Computed values

When the 180° domain wall on (010) in polar orthorhombic (Pca21) ZrO2 (with the tetragonal pattern reversed and the polar layers in register, which is locally Pbca) is calculated with DFT (r2SCAN) (remark: not checked against measurements), the barrier for the whole wall to move one step, with oxygen staying in its cation tetrahedron is 470.1 mJ/m² and the cross-wall polarization change (O staying in its cation tetrahedron) is 103.1 μC/cm².